Ba2YCu3O8 in P4/mmm by LAK -> N(E) within ~0.4 eV of EF 0.426 states/eV per atom
As in Pm-3m by DFT (LDA) -> N(E) within ~0.4 eV of EF 0.413 states/eV per atom
ZrVO4 in Pmc2_1, treated as non-magnetic by DFT-PBE -> N(E) within ~0.4 eV of EF 0.401 states/eV per atom
Hf3AlC2 MAX phase in P63/mmc by DFT-PBEsol -> N(E) within ~0.4 eV of EF 0.253 states/eV per atom
Sr3TiMoO7 in I4mm, (100) in-plane biaxial strain of +3% by DFT-PBEsol -> N(E) within ~0.4 eV of EF 0.232 states/eV per atom
PbGe5 in C2/m, +3% strain along the [100] axis, no transverse cell relaxation by LAK -> N(E) within ~0.4 eV of EF 0.174 states/eV per atom
B2AlP3 in P3m1 by DFT (LDA) (remark: doubtful) -> N(E) within ~0.4 eV of EF 0.091 states/eV per atom
Ru4Pt2NiAl7 in P4mm, pressurized to 2 GPa by DFT (r2SCAN) -> N(E) within ~0.4 eV of EF 0.412 states/eV per atom
Ti3Ta3Al2C4 in P-3m1, shear strain of +3% between the [1-100] and [0001] directions by DFT (LDA) -> N(E) within ~0.4 eV of EF 0.314 states/eV per atom
W2MoReS8 in Pmm2, +1.5% strain along the [100] axis, no transverse cell relaxation by PBE+D3(BJ) -> N(E) within ~0.4 eV of EF 0.242 states/eV per atom, E(ε) − E(0) 2.397 meV/atom, axial stress under uniaxial loading (tensile positive) 2.739 GPa
TiV2NbO8 in C2/m, (010) in-plane biaxial strain of +2.4%, no out-of-plane cell relaxation by DFT-PBEsol -> N(E) within ~0.4 eV of EF 0.481 states/eV per atom, near-EF spin polarization 91.86 %, maximum local spin moment 1.356 Bohr magnetons
BaMg14Ga in Amm2, (010) in-plane biaxial strain of +1% by DFT (r2SCAN) -> N(E) within ~0.4 eV of EF 0.454 states/eV per atom, E(ε) − E(0) 0.774 meV/atom, mean biaxial stress (tension positive) 0.484 GPa
Hf4Co7Ge6 in Im-3m, (001) in-plane biaxial strain of -1.5% by DFT-PBE -> N(E) within ~0.4 eV of EF 0.475 states/eV per atom, E(ε) − E(0) 6.748 meV/atom, mean biaxial stress (tension positive) -5.133 GPa
Zr4Nb2C3N3 in P-3m1, P-3m1 order with 33% unlike pairs by revPBE -> N(E) within ~0.4 eV of EF 0.297 states/eV per atom
Pt8Bi2Te in P4/mmm, pressurized to 4.5 GPa by LDA (VWN) -> N(E) within ~0.4 eV of EF 0.420 states/eV per atom
Zr3TaSi8 in C222 by DFT (r2SCAN) -> N(E) within ~0.4 eV of EF 0.232 states/eV per atom
Nb3TiS8 in C2/m by rSCAN -> N(E) within ~0.4 eV of EF 0.512 states/eV per atom
MnFePt2 in Pmmm by DFT (LDA) -> N(E) within ~0.4 eV of EF 0.739 states/eV per atom, maximum local spin moment 3.551 Bohr magnetons
TaW3S8 in P-6m2 by optB88-vdW -> N(E) within ~0.4 eV of EF 0.176 states/eV per atom
NbWMo2S8 in P3m1 by PBE+D3(BJ) (remark: doubtful: the average over energy may be far from the value at the Fermi level itself, and can even change the other way) -> N(E) within ~0.4 eV of EF 0.189 states/eV per atom
TaHfW2N4 in Cm by DFT (LDA) -> N(E) within ~0.4 eV of EF 0.255 states/eV per atom, relative energy taking the Pmm2 atomic ordering with 44% unlike-species pairs as zero -3.495 meV/atom
TaNbCN in Cm, -3.6% uniaxial strain along [010], other dimensions held by DFT (LDA) -> N(E) within ~0.4 eV of EF 0.368 states/eV per atom
Ta3NbS8 in Pmm2 by DFT-PBEsol (remark: doubtful) -> N(E) within ~0.4 eV of EF 0.623 states/eV per atom
CoFe in P2_1/m by DFT-PBE -> N(E) within ~0.4 eV of EF 0.891 states/eV per atom, near-EF spin polarization -57.88 %, maximum local spin moment 2.586 Bohr magnetons [experiment: CoFe (ordered CsCl type, Pm-3m): ordered moment 3.05 μB (for Fe, approximate)]
Sb10Se3 in R-3m by r²SCAN+rVV10 -> N(E) within ~0.4 eV of EF 0.160 states/eV per atom
MoRu3 in P3m1, +3% uniaxial deformation along [0001] by DFT-PBE -> N(E) within ~0.4 eV of EF 0.966 states/eV per atom, E(ε) − E(0) 18.35 meV/atom, axial stress under uniaxial loading (tensile positive) 13.58 GPa
TiNb2N3 in P4/mmm, shear strain of +3.38% between the [110] and [001] directions by WC -> N(E) within ~0.4 eV of EF 0.465 states/eV per atom
Cd2ZnO3 in P-6m2 by DFT-PBEsol -> N(E) within ~0.4 eV of EF 0.151 states/eV per atom
CuMgS2 in P-6m2 by revPBE+D3(BJ) -> N(E) within ~0.4 eV of EF 0.468 states/eV per atom
TaMoPt2Se8 in P-6m2 by GFN1-xTB (tight binding) (remark: doubtful: it relaxed to a cell whose proportions differ from the given one's by over 8%) -> N(E) within ~0.4 eV of EF 0.698 states/eV per atom
MnFe5Se6 in P-3m1, (0001) in-plane biaxial strain of +2.4% by DFT (LDA) -> N(E) within ~0.4 eV of EF 1.095 states/eV per atom, near-EF spin polarization -19.39 %, maximum local spin moment 2.800 Bohr magnetons, mean biaxial stress (tension positive) 0.786 GPa
In6P2As3Sb in P3m1, +3% biaxial strain in the (0001) plane, other dimensions held by DFT (r2SCAN) -> N(E) within ~0.4 eV of EF 0.448 states/eV per atom, E(ε) − E(0) 18.47 meV/atom, mean biaxial stress (tension positive) 3.997 GPa